DFT results

formula	system	functional	strain energy [meV atom⁻¹]	axial stress under uniaxial loading (tensile positive) [GPa]
antiperovskite InCo3N	[111] axis strained uniaxially by +2%	SevenNet-l3i5 (machine-learned potential)	1.312	1.850